Computed values

compound	case	functional	remark	result
splitting of surface-bound N2H4 into 2 surface-bound NH2 fragments on molybdenum(321) with a pre-existing bromine coverage of 6.3 atoms per nm²	1.11 nm² cell	harmonic transition-state theory on r2SCAN+rVV10//rev-vdW-DF2	the same calculation in rev-vdW-DF2 missed its lab check on clean surfaces' barriers	lg(k_fwd/s⁻¹) at 200 °C 7.5; lg(k_fwd/s⁻¹) at 300 °C 8.5; lg(k_fwd/s⁻¹) at 400 °C 9.2; log10 kb (s⁻¹ per site, unit coverages) at 300 °C -18.7
conversion of surface-bound WBr5 and AlH2 into surface-bound WBr4 and AlH2Br on W(110)	-	harmonic transition-state theory on RPBE//rev-vdW-DF2	the path may rise further; a much lower path may exist; only an estimate, as no saddle converged; further bonds break past the saddle	log10 of the site-normalized forward rate constant in s⁻¹ at unit coverages, 200 °C -21.0; log10 of the site-normalized forward rate constant in s⁻¹ at unit coverages, 300 °C -15.0; log10 of the site-normalized forward rate constant in s⁻¹ at unit coverages, 400 °C -10.9; log10 kb (s⁻¹ per site, unit coverages) at 300 °C -24.9
the reaction CH3CC* → CH2CC* + H* on Co/Si-terminated CoSi2(110)	-	harmonic transition-state theory on rev-vdW-DF2	this method missed its lab check on barriers	lg(k_fwd/s⁻¹) at 200 °C 1.0; lg(k_fwd/s⁻¹) at 300 °C 3.0; lg(k_fwd/s⁻¹) at 400 °C 4.4; log10 kb (s⁻¹ per site, unit coverages) at 300 °C 5.9
CH3CHCHC* dissociating to CH2CHCHC* + H* on Al/Cu-terminated θ-CuAl2(101)	-	harmonic transition-state theory on optB88-vdW//rev-vdW-DF2	the same calculation in rev-vdW-DF2 missed its lab check on barriers	lg(k_fwd/s⁻¹) at 200 °C 0.3; lg(k_fwd/s⁻¹) at 300 °C 2.5; lg(k_fwd/s⁻¹) at 400 °C 4.0
reaction H2* → 2 H* on Ru(10-15) precovered with 1.2 cymene per nm²	1.69 nm² cell, cymene: p-cymene	harmonic transition-state theory on r2SCAN+rVV10//rev-vdW-DF2	the same calculation in rev-vdW-DF2 missed its lab check on clean surfaces' barriers; an adsorbed state may be short-lived; it may split as it lands	lg(k_fwd/s⁻¹) at 200 °C 13.0; lg(k_fwd/s⁻¹) at 300 °C 13.1; lg(k_fwd/s⁻¹) at 400 °C 13.1
surface reaction AlH(CH3)Cl_ads → AlHCl_ads + CH3_ads on Ni2Al3(10-11), Al termination	-	harmonic transition-state theory on rev-vdW-DF2	this method missed its lab check on barriers	lg(k_fwd/s⁻¹) at 200 °C 3.8; lg(k_fwd/s⁻¹) at 300 °C 5.3; lg(k_fwd/s⁻¹) at 400 °C 6.4; log10 kb (s⁻¹ per site, unit coverages) at 300 °C 5.5; reactive sticking coefficient at 300 °C (log10) 0.0
reaction Co(tmeda)Cl2* → Co(tmeda)Cl* + Cl* on Co/Si-terminated CoSi(100) precovered with 14.1 Si per nm²	1.56 nm² cell, tmeda: tetramethylethylenediamine	harmonic transition-state theory on RPBE//rev-vdW-DF2	the surface itself rearranges; an adsorbed state may be short-lived; may be too fast, as any rise to the separated fragments isn't counted	lg(k_fwd/s⁻¹) at 200 °C 13.0; lg(k_fwd/s⁻¹) at 300 °C 13.1; lg(k_fwd/s⁻¹) at 400 °C 13.1
the reaction (CH3)2NNH2* → CH3N(CH2)NH2* + H* on Ir(111) precovered with 7.8 Cl per nm²	1.03 nm² cell	harmonic transition-state theory on RPBE//rev-vdW-DF2	the search may have missed a lower arrangement of the layer; may be too fast, as any rise to the separated fragments isn't counted; the reactant is unbound in this method, so this means little	lg(k_fwd/s⁻¹) at 200 °C 4.2; lg(k_fwd/s⁻¹) at 300 °C 5.7; lg(k_fwd/s⁻¹) at 400 °C 6.8